{"formula": "CuScSn2O6", "sg": "R3", "xc": "rigid-ion Morse (force field)", "remark": "without LO-TO splitting", "maximum zone-center phonon frequency (no LO-TO splitting) [1/cm]": 775}
{"formula": "trigonal ordered Ge0.25Si0.75O2", "sg": "P321, no. 150", "case": "biaxial ε∥ = +1%, (0001) plane", "xc": "MACE-MPA-0+D3(BJ) (machine-learned potential)", "volume [A^3/atom]": 17}
{"formula": "tetragonal niobium zirconium oxide (NbZr2O6)", "sg": "I4/mmm, no. 139", "case": "biaxial ε∥ = +2.4%, (110) plane", "xc": "PET-OMat-S (machine-learned potential)", "volume [A^3/atom]": 11}
{"formula": "monoclinic titanium molybdenum nickel silicide (TiMoNi2Si4)", "sg": "P2/m, no. 10", "xc": "DFT-r2SCAN", "remark": "doubtful: it includes the strain energy of another functional's geometry", "formation enthalpy [eV atom⁻¹]": -0.4}